Calculated properties

Within transition-state theory on optB88-vdW//r²SCAN+rVV10 (no better than guessing on published processes), the initial uptake of tricarbonyl(trimethylenemethane)ruthenium after the inhibitor benzotriazole (100 Pa; a layer with a one-molecule gap in each cell wherever it stays) on bare Ru(0001) versus methylated amorphous SiO2 (a model of SiOCH), with 2.8 Si-CH3 and 1.4 OH per nm² (precursor at 10 Pa) (remark: r2SCAN+rVV10 missed its lab check on sticking probabilities; first steps on ideal surfaces, not a film's selectivity; one patch of a glass that a learned potential made; the limits are for a further step that takes 1 s or no time; the slab may have a lower form; this approach missed its lab check on selectivity; uptake on Ru(0001) may be too high; uptake on SiOCH may be too low) is found to have a lower limit of log10 of the uptake rate on Ru(0001) over that on SiOCH (250 °C) of 7.5, a lower limit of log10 of the uptake rate on Ru(0001) over that on SiOCH (350 °C) of 7.0, a upper limit of log10 of the uptake rate on Ru(0001) over that on SiOCH (250 °C) of 9.1 and a upper limit of log10 of the uptake rate on Ru(0001) over that on SiOCH (350 °C) of 10.5.